First-principles data

formula & space group & method & remark & result \\
\hline
NbMoSSe3 & P3m1 & GFN1-xTB (tight binding) & without LO-TO splitting & ω$_{max}$(Γ) 320 cm-1 \\
HfSi$_{6}$C$_{4}$Ge$_{3}$ & R3m, No. 160 & LDA & - & atomic volume 14.2 Å^3/atom \\